DFT results

Calculations on a surface Ga atom (bonded to 3 As, and to O of the adsorbate; 0.4 Å below the adsorbate-free surface's top heavy atom) beside intact adsorbed hexafluoroacetylacetone (enol) on clean (110) surface of GaAs (coverage = 0.74/nm2) with HSE06 ΔSCF on r2SCAN+rVV10 geometries (remark: its lab check passed, but had no case like this; its calibration, in a metal, may not carry over) yield a Ga 2p3/2 core-level binding energy (CLBE, from the surface's pre-adsorption vacuum level, aligned to one measured peak) of 1121.86 eV.